Within r2SCAN+U+rVV10, Ca₃Cu₈O₁₁ (space group Ama2, orthorhombic) is found to have a magnetic moment of 0.0 μB per atom.